formula, symmetry, system, functional, remark, result, measured
ordered In0.5Ga0.5S, "P21/m, No. 11", "(100) slab, 12.7 Å thick film", LDA, -, computed band gap 1.10 eV, -
SrTl3, Pm-3m, "(111) surface, 11.3 Å film", r2SCAN, -, specific surface energy 0.44 J m⁻², -
HfSbSe4, "C2/m, No. 12", "2D sheet, 1L", rVV10, -, computed band gap 0.00 eV, -
Mg2Au4CuSn, "R-3m, No. 166", "neutral Mg-on-Sn antisite defect (Mg_Sn), supercell size: 32 atoms, reference: pure elements", r2SCAN, -, defect formation energy -1.16 eV, -
CoNbGe2, "P4/nmm, No. 129", "(101) slab, 13.5 Å thick film", r2SCAN, -, WF 4.80 eV, -
ZrNiSi2, "Cmcm, No. 63", "Co-for-Ni substitution (Co_Ni), 1 out of 8", r2SCAN, -, density of states within about 0.4 eV of the Fermi energy 0.239 states/eV per atom, -
CuInCrS4, Imma, "neutral In vacancy, 28-atom cell, from the pure elements", r2SCAN, -, defect formation energy 4.02 eV, -
CaFe2BiO6, "R3, No. 146", -, HSE06, -, maximum local spin moment 3.938 μ_B, -
Sn3Si4C3, "Cm, No. 8", -, r2SCAN, -, computed band gap 0.00 eV, -
ordered WS1.5Te0.5, "C2/m, No. 12", "2D sheet, 1L", HSE06+D3(BJ), doubtful, CBM depth below vacuum 4.12 eV, -
zinc-blende cadmium selenide, "F-43m, No. 216", -, sX-LDA, -, computed largest energy gap near the Fermi level 1.229 eV; computed energy separation between the highest filled and lowest empty states 1.229 eV, "band gap 1.7 eV (sphalerite, 300 K, direct)"
GeBiTe3, "P-31m, No. 162", "2D sheet, 2L", LDA, -, E_vac − E_VBM 5.26 eV, -
TiMoReS6, -, "neutral Mo-on-S antisite (next to 2 Mo and 1 Ti) in a sheet, 27-atom cell", r2SCAN, -, density of states within about 0.4 eV of the Fermi energy 0.204 states/eV per atom, -
Y2BiTe, "R-3m, No. 166", "I-for-Te substitution (I_Te), 1 out of 7", LDA, -, density of states within about 0.4 eV of the Fermi energy 0.471 states/eV per atom, -
VRuRhZn, "F-43m, No. 216", "Mo-for-vanadium substitution (Mo_V), 1 out of 8", LDA, -, density of states within about 0.4 eV of the Fermi energy 0.687 states/eV per atom, -
Hf2PdSi2, "Immm, No. 71", "(100) slab, 7.6 Å thick film", HSE06, doubtful: it includes the strain energy of another functional's geometry, specific surface energy 2.32 J m⁻², -